## 3C-carborundum (F-43m), Ni replacing Si, spin-polarized, total moment 1 μB at charge state +1 and 2 μB at charge state 0
HISS + one-dimensional multiphonon theory with HSE06 coupling results
remark: from an extrapolated curve; such values missed their lab check badly, and real capture can be far faster
hole-capture cross section of the 0 charge state at room temperature, direct multiphonon process: 4.2e-16 cm²

## beta-gallium sesquioxide (C2/m), Mn replacing Ga, at the Ga site with 6 O neighbors (average distance 2.00 Å), spin moment 4 μB in the 0 charge state and 5 μB in the -1 charge state
DD-r2SCAN + one-dimensional multiphonon theory with HSE06 coupling results
remark: the host also self-traps holes; from an extrapolated curve; other routes probably dominate; such values missed their lab check badly, and real capture can be far faster
hole-capture cross section of the -1 charge state at room temperature, direct multiphonon process: 8.6e-24 cm²